DFT results

Q: What does HSE06-D3(BJ)//r2SCAN+rVV10 give for the reaction Si2H6(g) → SiH3* + SiH3* (dissociative adsorption) at two neighbouring rebonded atoms at a step's foot (bare Si and bare Si) on otherwise H-saturated Si(001)(2×1) containing rebonded SB steps (4.73 nm² cell) (remark: r2SCAN+rVV10 missed its lab check on barriers)?
A: The activation barrier from the adsorbed state is 0.24 eV, the transition state energy with respect to the isolated reactants is -0.35 eV, the activation energy of the reverse reaction is 2.60 eV and the effective energy barrier (largest climb from any state to any later state on the path) is 0.24 eV.